binary-encounter-Bethe (BEB) theory on G0W0 levels//ωB97X-D3(BJ) run on gaseous OsF5, name: osmium pentafluoride (remark: not checked against measurements) finished: 200 eV total electron ionisation (EI) cross-section = 9.66 Å², 500 eV total electron ionisation (EI) cross-section = 6.43 Å², 1000 eV total electron ionisation (EI) cross-section = 4.11 Å²
binary-encounter-Bethe (BEB) theory on G0W0 levels//ωB97X-D3(BJ) run on gaseous WF5Cl, name: chloropentafluorotungsten (remark: not checked against measurements) finished: 200 eV total electron ionisation (EI) cross-section = 11.2 Å², 500 eV total electron ionisation (EI) cross-section = 7.30 Å², 1000 eV total electron ionisation (EI) cross-section = 4.62 Å²